rhombohedral Pb3Si5 (#160); MACE-MPA-0 (machine-learned potential); B0: 59 GPa
SiGe (R-3m), +1% biaxial strain in the (11-20) plane; GGA-PBEsol; energy difference ΔE with respect to the unstrained lattice: 2.407 meV atom⁻¹; mean biaxial stress (tension positive): 1.786 GPa
ScHf4Ti (Amm2), +2.4% biaxial strain in the (100) plane, other dimensions held; PET-OMat-S (machine-learned potential); min. optical phonon freq. at Γ (imag. as negative): 85.34 cm-1
monoclinic Cs2TlInBr4 (#10); r²SCAN (remark: without LO-TO splitting); highest Γ-point phonon frequency: 89 cm-1
tetragonal Ta3V2 (#139); HSE; mean density of states in a window of roughly ±0.2 eV centred on EF: 1.258 states/eV per atom
YCoSi2 (Cmcm), on the lattice of LaCoSi2; GGA-PBEsol; mean density of states in a window of roughly ±0.2 eV centred on EF: 0.514 states/eV per atom; spin polarization around the Fermi energy: 22.45 %; max. atomic spin moment ms: 0.465 Bohr magnetons
orthorhombic Fr4BiAsP4 (#42); GGA-PBEsol (remark: doubtful); CBM effective mass: 0.84 m₀
trigonal Al3In3P4As2 (#156); GGA-PBEsol (remark: without LO-TO splitting); highest Γ-point phonon frequency: 440 cm-1
orthorhombic BAl3P3Sb (#25); SG4; mean density of states in a window of roughly ±0.2 eV centred on EF: 0.181 states/eV per atom; isotropic shear modulus μ (Hill approximation): 32.62 GPa; Young's modulus (Voigt–Reuss–Hill average): 87.01 GPa; Hill-averaged Poisson ratio: 0.334; calculated Vickers hardness (empirical relation): 4.926 GPa; polycrystalline P-wave velocity: 6.343 km/s
tetragonal Hf4N3 (#139); GGA-PBEsol; ab-plane electron-phonon resistivity at 300 K: 34.83 μΩ-cm; ρc (phonon-limited, 300 K): 30.64 μΩ-cm; electron-phonon coupling constant λ: 0.580; 300 K electron mean free path: 4.965 nm
orthorhombic Mn3CoB2 (#42); GGA-PBEsol; ΔHf: -0.41 eV atom⁻¹
L12 Pt3Ag (#221); vdW-DF3-opt2; min. optical phonon freq. at Γ (imag. as negative): 120.6 cm-1